## amorphous InGaZnO₄ with a low mass density of 5.24 g cm⁻³, O atom (bonded to 1 Ga and 3 Zn; to 1 Ga and 2 Zn without the defect; 3.07 Å from the defect) at an O vacancy holding one H (charge +1; as H on metal; the missing O was bonded to 2 In and 2 Zn; nearest metals Zn at 1.7 Å, In at 2.3 Å, Zn at 2.4 Å, In at 2.8 Å and Zn at 4.3 Å)
r2SCAN meta-GGA results
remark: not checked against measurements; a learned potential made the glass; includes a lasting rearrangement of the glass; without the cell's charged background, about 0.2 eV higher per unit of positive charge; with the core hole its sign may differ
initial-state O 1s binding-energy shift (relative to its element's mean in the defect-free film): 0.70 eV
initial-state O 1s binding-energy shift (relative to the same atom without the defect): 0.51 eV

## interstitial O in amorphous In-Ga oxide (In:Ga = 2:1), at a site where it rests at charge 0 as a peroxide ion, with O bonded to Ga at 1.98 Å, In at 2.26 Å, and O bonded to In at 2.22 Å, In at 2.24 Å, Fermi level at the conduction band minimum, against ½O2
HISS results
remark: a learned potential made the glass; not checked against measurements, and a related check on crystals missed; one site in one model
formation energy (charge 0): 0.96 eV
formation energy (charge -2): -1.50 eV

## copper (Fm3̄m), in tension along [110], other stresses relaxed
r2SCAN meta-GGA results
shortest Cu-Cu distance (among the unstrained crystal's neighbours, at the highest stress): 2.5 Å
longest Cu-Cu distance (among the unstrained crystal's neighbours, at the highest stress): 2.72 Å

## water attack facilitated by H₃PO₄(aq) on the SiN_x model cluster Si(NH₂)₂(OH)-NHSiH₃ with rupture of the Si–N bond, 3 further explicit waters, etchant at 1 mol/L, associative path
ωB97M-V/SMD//B3LYP-D4 results
remark: this method missed its lab check
electronic energy of the fourth transition state relative to the separated reactants (H transfer): -110.4 kJ/mol
electronic energy of the fourth intermediate relative to the separated reactants (adduct): -131.9 kJ/mol
electronic energy of the fifth transition state relative to the separated reactants (Si-O breaks): -103.0 kJ/mol
electronic energy of the fifth intermediate relative to the separated reactants (adduct): -139.3 kJ/mol
electronic energy of the sixth transition state relative to the separated reactants (H transfer): -94.8 kJ/mol
electronic energy of the sixth intermediate relative to the separated reactants (adduct): -108.9 kJ/mol

## In-Ga-Zn oxide (amorphous, 3:1:1 metal atomic ratio), In atom (bonded to 5 O; 2.63 Å from the defect) at an O vacancy (charge +2; the missing O was bonded to 2 In and 1 Zn; nearest metals In at 2.6 Å, In at 2.6 Å, Zn at 2.9 Å, Ga at 3.1 Å and In at 3.5 Å)
r2SCAN meta-GGA results
remark: not checked against measurements; a learned potential made the glass; includes a lasting rearrangement of the glass; without the cell's charged background, about 0.2 eV higher per unit of positive charge; with the core hole its sign may differ
initial-state In 1s binding-energy shift (relative to its element's mean in the defect-free film): -0.12 eV
initial-state In 1s binding-energy shift (relative to the same atom without the defect): 0.26 eV

## HCl adsorbed on Si(111), with one H on each top Si atom, coverage 0.87 per nm², intact
rev-vdW-DF2//r²SCAN+rVV10 results
remark: not checked against measurements
adsorption energy (negative if bound): -0.13 eV

## In-Ga-Zn oxide (amorphous, 2:1:1 metal atomic ratio), In atom (neighbours O at 2.08, 2.08, 2.18, 2.18 and 2.55 Å; nearest metal Zn at 3.18 Å; 4.01 Å from the defect) at an O vacancy (charge +1; the missing O was bonded to 3 In and 1 Ga; nearest metals In at 1.9 Å, In at 2.0 Å, Ga at 2.4 Å, In at 2.8 Å and Zn at 3.3 Å)
r2SCAN meta-GGA results
remark: not checked against measurements; a learned potential made the glass; it may ionize in a larger cell; this method's Ga and In couplings were 30 to 70% too small in two measured radicals; the isotropic part lacks core polarization; this form is never the stable one in HSE06
isotropic ¹¹⁵In hyperfine coupling: 101 MHz
principal ¹¹⁵In hyperfine value (smallest in size): 100 MHz
principal ¹¹⁵In hyperfine value (middle in size): 100 MHz
principal ¹¹⁵In hyperfine value (largest in size): 104 MHz

## clean ruthenium (0001) surface, (1-ethyl-1,4-cyclohexadiene)(ethylbenzene)ruthenium adsorbed on a full inhibitor layer of (dimethylamino)trimethylsilane (bound by SiMe3(NMe2) → SiC5H14N* + ½ H2; 1.9 per nm²), 1.57 nm² cell
r²SCAN+rVV10 results
shortest distance from the molecule's C to an inhibitor's H: 2.57 Å
height of the precursor's Ru above the undisturbed layer's top heavy atom: 2.7 Å
net Bader charge of the adsorbed molecule: 0.00 e

## amorphous In-Ga-Zn oxide (In:Ga:Zn = 3:1:2), O atom (bonded to 4 In; 3.44 Å from the defect) at interstitial H (charge +1; as a hydroxyl; nearest metals Ga at 2.7 Å, In at 2.8 Å, In at 2.8 Å, In at 2.8 Å and Zn at 2.9 Å)
HSE06 on r²SCAN geometries results
remark: such values missed their lab check; a learned potential made the glass; includes a lasting rearrangement of the glass
quadrupole coupling C_Q of ¹⁷O: 2.71 MHz

## amorphous HfO₂ with 6.7×10¹⁴ OH/cm², reaction [C2H5O]* + HfCl4 → Cl* + [C2H5O]HfCl3 at a full inhibitor layer of ethanol (bound by EtOH + OH* → C2H5O* + H2O; 5.9 per nm²), less one molecule per cell,, 1.19 nm² cell
optB88-vdW//r²SCAN+rVV10 results
remark: not checked against measurements; one patch of a glass that a learned potential made; the separated products may be too high
reaction energy (from the separated reactants to the separated products): -0.38 eV

## splitting of a free HfCl₂I molecule into neutral HfCl₂ and I fragments
r²SCAN-D4//ωB97X-D3(BJ) results
remark: not checked against measurements; includes a large, rough spin-orbit shift
bond dissociation energy at 0 K: 3.88 eV

## adsorbed ClF₃ on clean anatase-TiO₂(101), coverage 0.86 per nm², intact
rev-vdW-DF2//r²SCAN+rVV10 results
remark: not checked against measurements; at best metastable, as a reacted form is lower in r2SCAN+rVV10
adsorption energy (negative if bound): -1.10 eV

## amorphous Ga-Zn-O with Ga:Zn = 2:1, Zn atom (bonded to 4 O at 1.95 to 2.11 Å), defect-free, quenched sample 2
r²SCAN with semicore states results
remark: such values missed their lab check; a learned potential made the glass
quadrupole coupling C_Q of ⁶⁷Zn: 25.5 MHz

## hexagonal cadmium selenide, Si substituting for Cd, in the growth that favours it most, with chemical potentials relative to the elements of 0 eV for Si and -0.61 eV for Cd
r²SCAN+rVV10 with HSE06 band edges results
remark: not checked against measurements
formation energy with Fermi level at valence band top (charge +2): -1.10 eV
formation energy with Fermi level in mid gap: 0.49 eV

## elementary step CH₃NC(CH₃)NCH₂* + * → CH₃NC(CH₃)NCH* + H* on RuAl(100) with Al termination
RPBE//rev-vdW-DF2 results
remark: not checked against measurements
reaction energy (each species adsorbed separately): 1.12 eV

## Ge-doped tetragonal ZrO₂ (P42/nmc) with 6.25% of the cation sites substituted, clamped to the polar phase's (111) plane at -1% biaxial strain, in its own lowest orientation, one quasi-random Zr30Ge2O64 cell
HSE06 on r²SCAN+rVV10 geometries results
remark: not checked against measurements
theoretical band gap (counting any defect levels): 5.84 eV